First-principles data

[r²SCAN] half-Heusler NaCdAs(110) surface, 9.2 Å film: CBM depth below vacuum = 3.1 eV
[PBEsol] TiGeO4(110) surface [C2/m, No. 12], 7.0 Å film: CBM depth below vacuum = 4.8 eV
[rSCAN] BaGaAl(100) surface [P4/nmm, No. 129], 4.4 Å film: CBM depth below vacuum = 2.6 eV
[LDA] HgZn3S4(11-20) surface [P3m1, No. 156], 9.6 Å film: CBM depth below vacuum = 4.4 eV